Simulation summary

According to HISS, interstitial Ti in monoclinic HfO2 (space group P21/c) (net spin 0 μB at charge +4 and 1 μB at charge +3) (remark: such values missed their lab check) has a vertical optical emission energy, conduction band to defect, charge +4 before capture of 2.70 eV and a vertical optical transition energy for electron ionization at q = +3 of 5.69 eV.